Computed values

hydroxylated α-Al2O3(0001) slab carrying 15.3 bridging OH groups per square nanometer of surface, surface O atom (bonded to H and 2 Al, and to Al of the adsorbate; 0.1 Å above the adsorbate-free surface's top heavy atom) beside the adsorbed product of the step O-H* + O-AlMe2* → (O)2AlMe* + CH4 (earlier: AlMe3 monomer binds at O-H and loses Me as CH4), adsorbed at an areal density of 0.73/nm² by HSE06 ΔSCF on r²SCAN+rVV10 geometries (remark: its lab check passed, but had no case like this; the product may have lower forms) → O 1s core-level binding energy (CLBE, from the surface's pre-adsorption vacuum level, aligned to one measured peak) 537.15 eV, O 1s CLS relative to the substrate component 2.99 eV
sinoite (disilicon dinitride oxide), aluminum-aluminum pair (Al_Si–Al_Si), energetically preferred configuration in each charge state by r2SCAN (remark: not checked against measurements) → E(0/-) - E_VBM 0.32 eV, pressure coefficient of the (0/-1) transition level relative to the valence band maximum 9 meV/GPa, pressure derivative of the (0/-1) level depth below the conduction-band minimum 57 meV/GPa
free-standing (0001) La2O3 slab (hexagonal, P-3m1) comprising 4 cation layers, hkl for a 3.9 × 3.9 × 6.1 Å cell, 2×2 in-plane cell, +3 HF per face per 53 Å² by LDA on r²SCAN+rVV10 geometries (remark: not checked against measurements; the film left that phase as it relaxed, and what it became depends on the search; the phase may yet survive in DFT; sensitive to the arrangement of H) → absolute vacuum-level difference between the two surfaces 0.00 eV
a-In–Ga–Zn–O with cation ratio In:Ga:Zn = 1:2:1, O atom (bonded to 2 Ga and 2 Zn; 3.98 Å from the defect) at interstitial H (charge -1; as a hydroxyl; nearest metals Zn at 2.3 Å, Zn at 2.4 Å, Zn at 2.6 Å, Ga at 2.8 Å and Ga at 3.5 Å) by r2SCAN (remark: such values missed their lab check; a learned potential made the glass; metals trap two of the electrons, and in HSE06 such forms are almost never as stable as charge +1; includes a lasting rearrangement of the glass) → C_Q(¹⁷O) 4.95 MHz, EFG asymmetry parameter η 0.05
lone Se atom on freestanding monolayer h-BN hosting a 21.8° tilt boundary of 5–7 rings with homonuclear N–N bonds, relaxed defect has inequivalent sides, one taken as the top by transition-state theory on rev-vdW-DF2 on r²SCAN+rVV10 geometries (remark: not checked against measurements; bonds of the sheet break open; the atom probably desorbs more easily than it passes; rough, by a factor of ten or more; no tunnelling) → log10 k in s⁻¹ for penetration from the landing site, arrival from above, 25 °C -52.4, log10 k in s⁻¹ for penetration from the landing site, arrival from above, 400 °C -16.3
nickel disilicide (#225), randomly placed F atoms on Si sites, 2.9 defects per 100 lattice sites, i.e. 4% of the Si sublattice by PBEsol (remark: many defects may have changed form on relaxing; not fully relaxed) → shortest F–F distance 2.31 Å, shortest F–Ni distance 1.94 Å, shortest F–Si distance 1.67 Å, shortest Ni–Ni distance 3.51 Å, shortest Ni–Si distance 2.15 Å, shortest Si–Si distance 2.48 Å
wurtzite ZnO with Cd on 8.33% of the cation sites, (0001) film at +2% biaxial strain, one quasi-random Zn44Cd4O48 cell by r2SCAN (remark: not checked against measurements) → ε_⊥(0) relative to c at fixed strain 9.53, static dielectric constant along c at fixed strain 10.54
gaseous Zn(allyl)Cl, name: (allyl)chlorozinc by G0W0@ωB97X-D3(BJ)//ωB97X-D3(BJ) (remark: not checked against measurements) → negative of the energy of occupied level 14 relative to vacuum, counted from the highest, degenerate levels grouped 25.0 eV
reaction Ni(iPr-dad)2* → Ni(CH3CH(CH3)NCHCHNC(CH3)CH3)(iPr-dad)* + H* on Ni/Si-terminated NiSi(111) precovered with 3.9 CH3 per nm², 1.54 nm² cell, iPr-dad: 1,4-diisopropyl-1,4-diazabutadiene by harmonic transition-state theory on RPBE//rev-vdW-DF2 (remark: may be too fast, as any rise to the separated fragments isn't counted; the reactant is unbound in this method, so this means little) → log10(k_1/s⁻¹), forward step, T = 200 °C -3.3, log10(k_1/s⁻¹), forward step, T = 300 °C -0.7, log10(k_1/s⁻¹), forward step, T = 400 °C 1.1
rhombohedral lanthanum aluminate, fluorine-magnesium pair (F_O–Mg_Al), energetically preferred configuration in each charge state by HSEsol (remark: rough, as the host's stress is far from linear; not checked against measurements) → Ω_rel at q = 0 6.5 Å^3, biaxial strain coefficient of the formation energy, (001) plane, tensile strain positive, charge state q = 0 -143 meV/%, minimum ∂E_form/∂ε over orientations, uniaxial tension along [100] with lateral relaxation, charge state 0 -33 meV/%, strain sensitivity of the defect formation energy under [100] uniaxial tensile stress, signed maximum over orientations (q = 0) -21 meV/%
(CH3)2NNH2 adsorbed on Mo(110) precovered with 10.7 F per nm², 1.12 nm² cell by rev-vdW-DF2 (remark: the layer rearranges into a higher form than its reference, and a lower one may exist; the layer has a lower arrangement that the search missed) → net Bader charge of the adsorbate 0.26 e, adsorption-induced work function change -1.05 eV, highest harmonic vibrational frequency of the adsorbate 3290 cm-1
bare InP(110), surface In atom (bonded to 3 P, and to O of the adsorbate; 0.4 Å below the adsorbate-free surface's top heavy atom) beside intact adsorbed RuO4, coverage 0.68 per nm² by PBEsol ΔSCF on r²SCAN+rVV10 geometries (remark: its lab check passed, but had no case like this; partly dissociated, with a bond stretched by over 18%; its calibration, in a metal, may not carry over; at best metastable, as a reacted form is lower) → In 3d5/2 core-level binding energy (CLBE, from the surface's pre-adsorption vacuum level, aligned to one measured peak) 448.96 eV
a-In–Ga–Zn–O with cation ratio In:Ga:Zn = 3:2:1, O atom (bonded to 2 Ga and 1 Zn at 1.85 to 2.00 Å), defect-free, melt-quenched sample 4 by r²SCAN with semicore states (remark: such values missed their lab check; a learned potential made the glass) → C_Q(¹⁷O) 5.70 MHz
Si(100)-(2×1)-H phase with all dimers doubly occupied as H–Si–Si–H, band of the antisymmetric C-H stretch of CH3 bonded to C (12 modes per cell) at the reacting site after the step Si-H* + Hf(NEt2)4 → Si-Hf(NEt2)3* + HNEt2, simulation cell of 1.2 nm² by rev-vdW-DF2 (remark: the product may have lower forms) → average bond length for the stretching mode 1.102 Å
amorphous In-Ga-Zn oxide (In:Ga:Zn = 4:1:1), O atom (bonded to 1 In and 2 Ga; 2.95 Å from the defect) at an O vacancy with one H 3.2 Å away (charge -1; as H on metal; the missing O was bonded to 2 In, 1 Ga and 1 Zn; the metals nearest to the vacant site are Ga at 1.5 Å, In at 1.9 Å, In at 2.1 Å, Ga at 3.7 Å and In at 3.8 Å) by r2SCAN (remark: such values missed their lab check; a learned potential made the glass; it may ionize in a larger cell; metals trap two of the electrons, and in HSE06 such forms are almost never as stable as charge +1; includes a lasting rearrangement of the glass) → C_Q(¹⁷O) 5.17 MHz, EFG asymmetry parameter η 0.79
a-In–Ga–Zn–O with cation ratio In:Ga:Zn = 2:3:1, O atom (bonded to 1 In, 1 Ga and 1 Zn; 3.01 Å from the defect) at an O vacancy with one H 3.9 Å away (charge -1; as H on metal; the missing O was bonded to 1 In, 2 Ga and 1 Zn; the metals nearest to the vacant site are Zn at 1.5 Å, Ga at 1.8 Å, Ga at 2.1 Å, Zn at 2.6 Å and In at 3.6 Å) by LAK on r²SCAN geometries (remark: such values missed their lab check; a learned potential made the glass; metals trap two of the electrons, and in HSE06 such forms are almost never as stable as charge +1; the sign means little, as η is near 1) → C_Q(¹⁷O) 4.12 MHz
(101) surface of α-cristobalite SiO2 with a single-silanol density of 4.9 nm⁻², O atom (in C10H10O3Sc; bonded to C and O; accepting an H bond from O; one of 2 alike) of the adsorbed product of the step O-Sc(C5H5)2* + O3 → O-Sc(C5H5)(C5H5O3)* (earlier: ScCp3 binds at O-H and loses Cp as CpH), adsorbed at an areal density of 0.61/nm² by r²SCAN ΔSCF on r²SCAN+rVV10 geometries (remark: its lab check passed, but had no case like this; the product may have lower forms; less sure, as electrons probably drifted into a level that the hole pulls down) → O 1s core-level binding energy (CLBE, from the surface's pre-adsorption vacuum level, aligned to one measured peak) 538.70 eV, O 1s CLS relative to the substrate component 0.73 eV, final-state relaxation term in BE(O 1s) − BE(substrate O 1s) -0.91 eV
zinc oxide, potassium atom occupying a zinc lattice site, net charge -1 e by PBEsol → on-site IFC of K (softest axis) 6.8 eV/Å², K self-force constant in the principal direction of intermediate stiffness 7.0 eV/Å², K self-force constant along the stiffest principal axis 7.0 eV/Å²
adsorbate-free W(110), band of the symmetric C-H stretch of CH3 bonded to Si (one mode per cell) at the reacting site after the step SiMe3(NMe2) → SiMe3* + NMe2*, simulation cell of 1.1 nm² by rev-vdW-DF2 (remark: not checked against measurements; the product may have lower forms) → IR intensity per cell with the field normal to the surface 12 km/mol
H-passivated Si0.5Ge0.5(100)-2×1 surface with one H atom per dimer atom, gain peak (mostly the C-H stretch of CH2 bonded to C and N) in the infrared difference spectrum (after less before, reacting groups only, field normal to the surface, 20 cm-1 line width) of the step Si-H* + Hf(NEtMe)4 → Si-Hf(NEtMe)3* + HNEtMe, simulation cell of 1.2 nm² by r²SCAN+rVV10 (remark: not checked against measurements; one random arrangement of the alloy; the product may have lower forms) → IR band strength gained per cell, quoted for a single line with the same peak height 92 km/mol
beta-Ga2O3 (C2/m), Cl on O's site next to Mg on Ga's site, charge +1, spin 1/2, on the O site with 3 Ga at a mean 1.91 Å and the Ga site with 6 O at a mean 2.00 Å, about C1 symmetry, nucleus: O with 3 Ga at 1.84 to 1.95 Å, 3.08 Å from the atom with the most spin by r²SCAN on HSE06 geometries → e²qQ/h for ¹⁷O 4.22 MHz, spin density integrated over the atom's Voronoi cell 0.037 electrons
AlClI* → AlCl* + I* on D0₂₃-ZrAl3(110), Al-terminated by harmonic transition-state theory on optB88-vdW//rev-vdW-DF2 (remark: the same calculation in rev-vdW-DF2 missed its lab check on barriers) → log10(k_1/s⁻¹), forward step, T = 200 °C 11.2, log10(k_1/s⁻¹), forward step, T = 300 °C 11.4, log10(k_1/s⁻¹), forward step, T = 400 °C 11.6, log10 of the reverse rate constant in s⁻¹ at 300 °C, per site at unit coverages 11.5
4H-silicon carbide, chlorine atom occupying a carbon lattice site complexed with a vanadium atom occupying a silicon lattice site, 4H polytype, charge +2, spin 1, on the quasi-cubic site of C and the quasi-cubic site of Si, about C3v symmetry, nucleus: Cl with 3 Si at 2.29 Å and 1 V at 2.35 Å, part of the defect, 2.35 Å from the atom with the most spin by DD-PBE0 on HSE06 geometries → ³⁵Cl nuclear quadrupole coupling constant e²qQ/h 5.09 MHz, spin density integrated over the atom's Voronoi cell 0.041 electrons
reaction Ni(Me-amd)2(g) + 2 HCHO(g) → Ni(s) + 2 C2H2(g) + 4 HCN(g) + 2 CO(g) + 7 H2(g), Me-amd: N,N'-dimethylacetamidinate by optB88-vdW//rev-vdW-DF2 (remark: this method missed its lab check, putting depositions too far uphill) → ΔE_elec of reaction 11.77 eV, Δ_rG at 200 °C, p_i = 1 bar for every gas 1.97 eV, Δ_rG at 300 °C, p_i = 1 bar for every gas 0.32 eV, Δ_rG at 400 °C, p_i = 1 bar for every gas -1.35 eV